First-principles data

At the r2SCAN+rVV10 level, rhombohedral ordered MgSe0.5S0.5 (R-3m, no. 166) shows a density of 3.53 g/cm³, an energy above competing phases of 13 meV/atom and a cohesive energy of 3.92 eV/atom.
According to r2SCAN+rVV10, trigonal Ba3Na2O4 (P-3m1, no. 164) has a density of 5.21 g/cm³, an energy above competing phases of 58 meV/atom and a cohesive energy of 4.55 eV/atom.
At the r2SCAN+rVV10 level, trigonal Ga2PtNi2La5Si3BrF (P3m1, no. 156) shows a density of 6.71 g/cm³, an energy above competing phases of 52 meV/atom, a cohesive energy of 5.30 eV/atom and a states at Fermi level of 0.43 per eV per atom.
According to DFT (r2SCAN), Hf5As4 (C2/m) has a density of 10.84 g/cm³, a cohesive energy of 5.66 eV/atom and a states at Fermi level of 0.397 per eV per atom.
According to r2SCAN+rVV10, tetragonal SnIn2ZnP4 (I-42m, no. 121) has a density of 4.67 g/cm³, an energy above competing phases of 7 meV/atom and a cohesive energy of 3.38 eV/atom.
Experimentally, MnCu2GeSe4 (Pmn21) has a density of 5.29 g/cm³ (orthorhombic, calculated from lattice parameters). At the DFT (r2SCAN) level, wurtzite-stannite MnCu2GeSe4 shows a density of 5.30 g/cm³, an energy above competing phases of 12 meV/atom and a cohesive energy of 3.58 eV/atom.
According to DFT (r2SCAN), Li2BaAl2O2N2 (P42/m) has a density of 4.13 g/cm³ and a cohesive energy of 5.04 eV/atom.
At the r2SCAN+rVV10 level, KNiGe (P4/nmm) shows a density of 4.19 g/cm³, an energy above competing phases of 82 meV/atom, a cohesive energy of 3.46 eV/atom and a states at Fermi level of 0.34 per eV per atom.
According to DFT (r2SCAN), cubic Mn2Tl2O7 (Fd-3m, no. 227) has a density of 8.63 g/cm³, an energy above competing phases of -21 meV/atom and a cohesive energy of 4.25 eV/atom.
At the DFT (r2SCAN) level, hexagonal In7Nb12Ta12C12 (P-6m2, no. 187) shows a density of 10.82 g/cm³, an energy above competing phases of -1 meV/atom, a cohesive energy of 7.09 eV/atom and a states at Fermi level of 0.33 per eV per atom.
At the DFT (r2SCAN) level, tetragonal Y3SiN4F (I4/mcm, no. 140) shows a density of 5.63 g/cm³, an energy above competing phases of 81 meV/atom and a cohesive energy of 6.21 eV/atom.
As measured, Rh (Fm-3m) has a density of 12.44 g/cm³ (at STP) and a cohesive energy of 5.76 eV per atom (heat of sublimation). According to DFT (r2SCAN), hexagonal Rh (P-62m, no. 189) has a density of 11.57 g/cm³, a cohesive energy of 5.21 eV/atom and a states at Fermi level of 1.33 per eV per atom.